DFT results

1. tetragonal AgZn₂InS₄ (silver zinc indium sulfide) [I4̄2m]: HSE calculated VBM–CBM gap 2.2 eV [measured: Ag0.5In0.5ZnS2 (alloy): optical gap = 1.95 eV (solid solution of ZnS and AgInS2)]
2. orthorhombic Cu₃PSe₂S₂ [Pmn2₁]: TASK calculated VBM–CBM gap 1.2 eV
3. monoclinic LaMg₂MnGaP₄ [Cm]: r²SCAN+rVV10 calculated VBM–CBM gap 0.3 eV
4. Pd3H2 [R-3c]: r²SCAN calculated VBM–CBM gap 0.0 eV
5. triclinic Ca₂Ag(PO₄)₂ [P1̄]: HSE calculated VBM–CBM gap 2.1 eV
6. triclinic Na₃MgTaO₅ (sodium magnesium tantalum oxide) [P1̄]: HSE calculated VBM–CBM gap 6.0 eV
7. tetragonal CoNiB (cobalt nickel boride) [P4/mbm]: r²SCAN calculated VBM–CBM gap 0.0 eV
8. trigonal Hg₃Cd₄Te₆I₂ [P3m1]: r²SCAN+rVV10 calculated VBM–CBM gap 1.4 eV
9. orthorhombic La₆TaWReO₁₅ [Pmmm], NM calculation: r²SCAN calculated VBM–CBM gap 0.2 eV
10. orthorhombic CuMnTeO₅F [Pna2₁]: HSE calculated VBM–CBM gap 2.6 eV
11. Ti4CoIr [I41/amd]: r²SCAN calculated VBM–CBM gap 0.0 eV
12. rhombohedral ordered KSrZr₀.₃₇₅Ti₀.₆₂₅RuO₆ [R3m]: HSE calculated VBM–CBM gap 1.3 eV
13. orthorhombic La₃Y₂Si₅ (lanthanum yttrium silicide) [Cmcm]: r²SCAN calculated VBM–CBM gap 0.0 eV
14. monoclinic CaReO₃ (calcium rhenium oxide) [C2/m], NM calculation: r²SCAN calculated VBM–CBM gap 1.0 eV
15. triclinic K₃Mn₅Al₃SbO₁₈ [P1]: HSE calculated VBM–CBM gap 2.1 eV
16. Cs4TlCl6 [P4/mnc]: HSE calculated VBM–CBM gap 0.9 eV
17. monoclinic PrB₂O₄Cl [P2₁]: r²SCAN+rVV10 (remark: 4f levels left out) calculated VBM–CBM gap 5.1 eV
18. Li2Y2Ge2Mo9O24 [R3m]: HSE calculated VBM–CBM gap 1.8 eV
19. Sr3VSb3 [Pnma]: r²SCAN calculated VBM–CBM gap 0.0 eV
20. rhombohedral intermetallic YNiAuZn₃ [R3m]: r²SCAN calculated VBM–CBM gap 0.0 eV
21. tetragonal BaCaGeTe₄ [I4̄]: DD-r²SCANH with spin-orbit coupling calculated VBM–CBM gap 1.2 eV
22. rhombohedral NaFeO₃ (sodium iron oxide) [R3̄]: HSE calculated VBM–CBM gap 2.7 eV
23. rhombohedral Rb₂LiSc₃S₆ (rubidium lithium scandium sulfide) [R3̄m]: HSE calculated VBM–CBM gap 2.6 eV
24. orthorhombic Ir₃Pt₂P₂ (iridium platinum phosphide) [Cmcm]: r²SCAN+rVV10 calculated VBM–CBM gap 0.0 eV